Calculated properties

With LDA, we obtain for tetragonal (P42/nmc) HfO2 with Ba on 3.12% of the cation sites and compensating vacancies on 1.56% of the O sites (clamped to the polar phase's (111) plane at +1% biaxial strain, in its own lowest orientation, one quasi-random Hf31BaO63 cell) (remark: the same calculation in r2SCAN+rVV10 missed its lab check; the tetragonal cell is distorted, and is tetragonal only on average) a mean strain-clamped static permittivity, electronic plus ionic of 31.4, an out-of-plane static permittivity at fixed strain, fourfold axis about 55° from the film normal of 27.1, a lowest principal static dielectric constant at constant strain of 26.1, a median principal value of the static relative permittivity tensor, constant strain of 27.8 and a largest principal static relative permittivity ε^S of 40.2.
Calculations on polar orthorhombic (Pca21) Hf₀.₅Zr₀.₅O₂ with Er on 12.5% of the cation sites and compensating vacancies on 3.12% of the O sites (zero pressure, one Hf₁₄Zr₁₄Er₄O₆₂ SQS) with r²SCAN yield a mean strain-clamped static permittivity, electronic plus ionic of 24.6, an εa at fixed strain (static, long axis) of 20.7, a static dielectric tensor component ε22 at constant strain of 24.7 and an εcc(0) at fixed strain, c being the polar axis of 28.4.